With PBEsol ΔSCF on r²SCAN+rVV10 geometries, we obtain for a C atom (in C4H10AlO; bonded to H, O and 2 C) of the adsorbed product of the step O-H* + AlMe2(OiPr) → O-AlMe(OiPr)* + CH4 on HfO₂ (amorphous, 6.7 surface OH per nm²) (coverage = 0.84/nm2) (remark: not checked against measurements; one small patch, and a learned potential made the glass; the product may have lower forms) a chemical shift of the C 1s binding energy against C with H, O and 2 C neighbours in a free dimethylaluminium isopropoxide (DMAI) molecule of -0.87 eV.
With PBEsol ΔSCF on r²SCAN+rVV10 geometries, we obtain for a C atom (in C2H5S; bonded to 2 H, C and S) of reacted EtSH (split into C2H5S (on La) and H (on O)) on clean hexagonal La₂O₃(0001) (coverage = 0.83/nm2) (remark: not checked against measurements; other products may be lower; a little less sure, as it converged slowly) a C 1s XPS binding-energy shift relative to C bonded to 2 H, C and S in gas-phase C2H5SH of -2.06 eV.
With r²SCAN ΔSCF on r²SCAN+rVV10 geometries, we obtain for a C atom (in C8H21N2Si; bonded to H, N and C, and to 2 W of the surface) of reacted SiH2(NEt2)2 (split into C8H21N2Si (on W) and H (on W)) on pristine tungsten (110) substrate (coverage = 0.67/nm2) (remark: not checked against measurements; other products may be lower) a core-level C 1s binding-energy shift (relative to C bonded to 2 H, N and C in gaseous SiH2(NEt2)2, after adding the adsorbate-free surface's work function) of -0.75 eV, an initial-state part of the C 1s shift (relative to C bonded to 2 H, N and C in gaseous SiH2(NEt2)2, after adding the adsorbate-free surface's work function) of 2.58 eV and a final-state (screening) part of the C 1s shift (relative to C bonded to 2 H, N and C in gaseous SiH2(NEt2)2, after adding the adsorbate-free surface's work function) of -3.33 eV.
With PBEsol ΔSCF on r²SCAN+rVV10 geometries, we obtain for a C atom (in C2H8NSi; bonded to 3 H and N; one of 2 alike) of the adsorbed product of the step O-SiH(NMe2)2* → O-SiH2(NMe2)* + MeN=CH2 (earlier: SiH(NMe2)3 binds at O-H and loses NMe2 as HNMe2) on SiO₂ (amorphous, 4.1 surface OH per nm²) (coverage = 0.69/nm2) (remark: not checked against measurements; one small patch, and a learned potential made the glass; the surface is metastable, as it has a lower form; the product may have lower forms) an EB(C 1s) − EB(C 1s, C bonded to 3 H and N in gas-phase SiH(NMe2)3) of 0.21 eV.